First-principles data

Crystal & Method & Remark & Distance to the nearest Mo atom (at the easiest hop's saddle) [Å] & Height above the clean surface's outermost atom (at the easiest hop's saddle) [Å] & Bader charge (at the easiest hop's saddle) [e] & Magnitude of its Hirshfeld spin moment (at the easiest hop's saddle) [μB] \\
\hline
a single Ru adatom on Mo(110) with Si in a quarter of its top layer & r²SCAN+rVV10 & the added element's arrangement is assumed & 2.30 & 1.77 & -0.46 & 0.65 \\